A (001) slab of InTaO4 (indium tantalate) (thickness of about 8 Å, with substitution of the outermost O by Te) was studied in revTPSS, where its theoretical lowest direct bandgap equals 0.733 eV.

The (110) surface of AlAs (aluminum arsenide) (10.0 Å slab) was studied in r²SCAN, where its theoretical lowest direct bandgap equals 1.570 eV. Experiment gives bulk AlAs (cubic, F-43m) a smallest direct gap of 2.95 eV.

Within GGA-PBE, MgZn2S3 (R3m) is found to have a theoretical lowest direct bandgap of 2.435 eV.

Within GGA-PBEsol, a (110) film of MgO (about 7 Å thick) is found to have a theoretical lowest direct bandgap of 1.936 eV.

Within HSE, a two-dimensional (2D) nanosheet of CdI2-type hafnium disulfide (1 monolayer) is found to have a theoretical lowest direct bandgap of 3.017 eV.

Within r2SCAN+rVV10, the (110) surface of YScInN3 (I4mm) (7.0 Å slab) is found to have a theoretical lowest direct bandgap of 1.198 eV.

The (110) surface of SnGeTe2 (P4/mmm) (9.2 Å film) was studied in HSE (remark: doubtful: the step to a band edge, which was taken from another method's bands, may not hold here), where its theoretical lowest direct bandgap equals 0.298 eV.

A two-dimensional (2D) nanosheet of GeSb2Se2Te2 (R3m) (1 monolayer) was studied in DFT-LDA, where its theoretical lowest direct bandgap equals 0.846 eV.